DFT results

1. Y2Mn3FeSi4 (P-4m2): r2SCAN (remark: metallic, and in good metals electrons carry most of the heat) Pugh ratio (K/G) 1.43, longitudinal sound velocity 6.00 km s⁻¹, sound velocity v_T (shear mode) 3.61 km s⁻¹, Debye-averaged speed of sound 4.00 km s⁻¹, T_D 469 K, minimal lattice thermal conductivity (k_min) 1.1 W/m-K